First-principles data

Calculations on the band of the Si-O stretch of OH bonded to Si (mixed with the bend of OH bonded to Si; motion of the slab's own bonds; the lower in wavenumber of 2 such; one mode per cell) at the reacting site before the step O-MoOCl3* + H2S → O-MoOCl2(SH)* + HCl (earlier: MoOCl4 binds at O-H and loses Cl as HCl) on α-cristobalite SiO2(101) with 4.9 single silanols per nm² (1.6 nm² cell) with DFT-PBEsol (remark: not checked against measurements; less sure, as it couples to atoms that were held; rough, from few k-points) yield an in-plane infrared intensity I_x + I_y per cell of 720 km/mol.